1. reaction MoOCl4(g) + 4/3 (CH3)2NNH2(g) → Mo(s) + 4/3 CH3NCH2(g) + 2/3 N2(g) + 1/2 O2(g) + 4 HCl(g): CCSD(T) with measured sublimation enthalpies ΔH_298K for the reaction 1.63 eV
2. NH2 adsorbate on TiN(111) with a mixed O/O-H termination (2:1) that completely fills the next-layer N sites, coverage 1.08 per nm², reacted: NH3 (with H from the surface, unbound): vdW-DF2 (remark: not checked against measurements; an idealized termination; other products may be lower) ΔE_ads, reactive, from the gas phase (exothermic < 0) -3.29 eV
3. CH3N(C)CH2/Co(0001): RPBE//rev-vdW-DF2 (remark: the same calculation in rev-vdW-DF2 missed its lab check) E_f [CH4(g)/NH3(g)/H2(g) reference] 5.06 eV
4. GaN (gallium mononitride), Ga-site Cr (CrGa), M_tot = 2 μ_B at q = +1, M_tot = 3 μ_B at q = 0: r²SCAN (remark: this method missed its lab check) E(+/0) - E_VBM 1.81 eV, E_CBM - E(+/0) 0.55 eV
5. beta-gallium sesquioxide, S-vacancy pair (SO–VO), charge +2, on the O site with 4 Ga at 1.87 to 2.07 Å and the O site with 3 Ga at 1.84 to 1.94 Å, atom: O with 4 Ga at 1.88 to 2.06 Å, 4.6 Å from the defect: r²SCAN ground-state Bader charge of O -1.30 e, shift in the QTAIM atomic charge of O from its value in the defect-free crystal 0.00 e
6. H interstitial in amorphous In2O3, site average: HISS (remark: a learned potential made the glass; not checked against measurements; some of its traps are shallow in r2SCAN, and may ionise in a larger cell) E_CBM - E(+/-) -0.81 eV, E_CBM − ε(+1/-1), with any energy-lowering hop made in each charge state -0.82 eV
7. RhSi in P21/c, r2SCAN structure, axes a < b < c: LAK product of bulk resistivity and electron mean free path ρ_0λ (constant λ, conductivity averaged over directions) 100 ×10⁻¹⁶ Ω m²
8. elementary step CH2NH2* → CH2NH* + H* at the Al/Ir-terminated (110) surface of IrAl: r²SCAN+rVV10//rev-vdW-DF2 (remark: not checked against measurements) reaction energy with each species adsorbed separately -0.30 eV